amorphous Al2O3 with 7.2 OH per nm², reaction O-[C3H7Cl2Si]* + MoCl5 → O-MoCl4* + [C3H7Cl2Si]Cl at a full inhibitor layer of trichloro(propyl)silane (bound by Si(nPr)Cl3 + H* → SiC3H7Cl2* + HCl; 2.7 per nm²), 1.11 nm² cell, gas at 10 Pa; transition-state theory on HSE06-D3(BJ)//r²SCAN+rVV10 (remark: not checked against measurements; one patch of a glass that a learned potential made; the slab has a lower form; with estimated vibrations); log10 of the rate constant of the reaction from the adsorbed state in s⁻¹ (400 °C): -1.4
amorphous SiO$_2$ with a methylated surface, used as a model of SiOCH, having 2.8 Si-CH$_3$ and 1.4 OH per square nanometer, reaction O-H* + Si2Cl6 → O-SiCl3* + SiHCl3, surface cell area 1.45 nm², p = 10 Pa; transition-state theory on rev-vdW-DF2//r²SCAN+rVV10 (remark: this method missed its lab check on sticking probabilities; one patch of a glass that a learned potential made; the slab may have a lower form; with estimated vibrations); log10 of the rate constant of the reaction from the adsorbed state in s⁻¹ (250 °C): -3.3
clean tungsten (110) surface, reaction [C4H7O]* + Mo(CO)6 → [C4H7O]Mo(CO)5* + CO at a full inhibitor layer of butanal (bound by butanal → C4H7O* + ½ H2; 4.0 per nm²), surface cell area 1.48 nm², p = 10 Pa; transition-state theory on optB88-vdW//r²SCAN+rVV10 (remark: not checked against measurements; from a constrained structure, not a true saddle; with estimated vibrations); log10 of the rate constant of the reaction from the adsorbed state in s⁻¹ (250 °C): -8.1
non-crystalline Si$_3$N$_4$ with 4.3 surface NH$_2$ and 4.3 surface NH per square nanometer, reaction [C6H5S]* + HfCl4 → Cl* + [C6H5S]HfCl3 at a full inhibitor layer of benzenethiol (bound by PhSH + NH2* → C6H5S* + NH3; 3.4 per nm²), surface cell area 1.16 nm², p = 10 Pa; transition-state theory on optB88-vdW//r²SCAN+rVV10 (remark: not checked against measurements; its edge-sharing tetrahedra may be unusually reactive; one patch of a glass that a learned potential made; the slab has a lower form; with estimated vibrations); log10 of the rate constant of the reaction from the adsorbed state in s⁻¹ (250 °C): -8.6